DFT results

According to ωB97X-D3(BJ), gaseous CoI(CO)3 (name: tricarbonyliodocobalt) (remark: a ground state's spin is unsure) has a d(Co–I) of 2.458 Å, a cobalt–carbon distance (centre to ligand) of 1.919 Å, a θ(C–Co–C) of 101 degrees and a carbon–cobalt–iodine angle of 117 degrees.
At the r2SCAN+rVV10 level, the reaction HfCl4 → HfCl3* + Cl* at a full inhibitor layer of 1,3-dimethylimidazol-2-ylidene (bound by IMe → C5H7N2* + ½ H2; 3.4 per nm²), less one molecule per cell, on clean W(110) (slab cell with a surface area of 1.48 nm²) shows a length of the reacting Hf–Cl bond in the transition-state structure of 4.08 Å, a length of the reacting Hf–W bond in the transition-state structure of 3.22 Å and a length of the reacting Cl–W bond in the transition-state structure of 3.26 Å.
At the r2SCAN+rVV10 level, bare Mo(110) following hydrogen adsorption, 28.6 × 10¹⁴ cm⁻² H added (A = 0.84 nm² per surface cell) (remark: a rebuilt layer, which a real surface needn't reach; from a provisional projection) shows an arithmetic mean of the H-Mo ICOHP over added H atoms bonded to 2 Mo of -2.18 eV and a mean ICOBI per H–Mo bond, added H with 2 Mo neighbors of 0.35.
According to rev-vdW-DF2, MeSH adsorbed on bare RuAl(110) (coverage 1.00 per nm², reacted: split into CH3S (on Ru) and H (on Ru), 1 S-H bond opened) (remark: the same calculation in r2SCAN+rVV10 missed its lab check; other products may be lower) has a reactive chemisorption energy, gas-phase reference (negative = exothermic) of -2.77 eV.
According to r2SCAN-D4/SMD//B3LYP-D4, the reaction in which aqueous F⁻ cleaves the Si-Cl bond of Si(OH)3-Cl (3 added explicit waters, c(etchant) = 1 mol/L, along the associative path) (remark: this method missed its lab check; the change with temperature is unreliable) has a log10 of the pseudo-first-order Eyring rate constant per bond in s⁻¹ at 80 °C and 1 mol/L etchant of 8.1.
According to DFT-LDA, antipolar Pbca-ZrO2 with 6.25% of the host cations replaced by aluminum and 1.56% of the oxygen sites left vacant to compensate (in-plane cell vectors of the polar phase's (111) plane scaled by 0% biaxial strain, own orientation of lowest energy, one special quasi-random Zr30Al2O63 cell) (remark: not checked against measurements) has a relative energy with respect to the ferroelectric Pca2_1 film of 7.6 meV per formula unit.
At the ωB97M-V//ωB97X-D3(BJ) level, the unimolecular decomposition of GeH2(PH3)(g) to GeH(PH3)(g) and H(g) (remark: not checked against measurements) shows a BDE(0 K) of 2.92 eV.
At the optB88-vdW//rev-vdW-DF2 level, cyclo[C(CHCH2)CHCHCHCH] adsorbed on Ru/Si-terminated CsCl-type RuSi(110) (remark: the same calculation in rev-vdW-DF2 missed its lab check) shows a ΔE_form (ref. CH4(g) and H2(g)) of 6.99 eV.